Crystal	Method	Remark	Thermochemical threshold energy at 0 K [eV]
gas-phase dissociative ionization e⁻ + BMe2(NMe2) → BMe(NMe2) + CH3⁺ + 2 e⁻	B2GP-PLYP-D3(BJ)//ωB97X-D3(BJ)	not checked against measurements	14.01
the gas-phase dissociative electron attachment e⁻ + Si(O)HBr → SiHBr + O⁻	PBE0-D3(BJ)//ωB97X-D3(BJ)	not checked against measurements	4.51
the gas-phase dissociative ionization e⁻ + CBrI2 → CBrI⁺ + I + 2 e⁻	CCSD(T)//ωB97X-D3(BJ)	not checked against measurements	10.20
the gas-phase dissociative ionization e⁻ + GeMe2(vinyl) → GeMe2 + C2H3⁺ + 2 e⁻	PBE0-D3(BJ)//ωB97X-D3(BJ)	not checked against measurements; a structure keeps a stray imaginary mode	11.22
gas-phase dissociative ionization e⁻ + Ga(EtCp)Me2 → GaMe2⁺ + EtCp + 2 e⁻	PBE0-D3(BJ)//ωB97X-D3(BJ)	not checked against measurements	8.76
Br⁻ + AlBrI⁺ ion-pair channel of gas-phase AlBr2I under electron impact	ωB97M-V//ωB97X-D3(BJ)	not checked against measurements	8.20
dissociative electron ionisation of an isolated CHClBr molecule into CHBr⁺, atomic chlorine and 2 outgoing electrons	B2GP-PLYP-D3(BJ)//ωB97X-D3(BJ)	not checked against measurements	12.52
gas-phase dissociative electron attachment e⁻ + SbH2(OEt) → SbH2⁻ + OEt	PBE0-D3(BJ)//ωB97X-D3(BJ)	not checked against measurements; a structure keeps a stray imaginary mode	1.24
gas-phase dissociative electron attachment e⁻ + ZrCl3(OSiMe3) → ZrCl3⁻ + OSiMe3	B2GP-PLYP-D3(BJ)//ωB97X-D3(BJ)	not checked against measurements; a ground state's spin is unsure; spin-contaminated	4.67
gas-phase dissociative electron attachment e⁻ + MoO2EtCl → Mo(O)EtCl⁻ (rearranged) + O	B2GP-PLYP-D3(BJ)//ωB97X-D3(BJ)	not checked against measurements	4.34
dissociative electron ionisation of an isolated BF2(OH) molecule into BF(OH)⁺, atomic fluorine and 2 outgoing electrons	PBE0-D3(BJ)//ωB97X-D3(BJ)	not checked against measurements	14.77
the gas-phase dissociative electron attachment e⁻ + IrOI2 → IrOI⁻ + I	PBE0-D3(BJ)//ωB97X-D3(BJ)	not checked against measurements; includes a large, rough spin-orbit shift; a ground state's spin is unsure	-0.24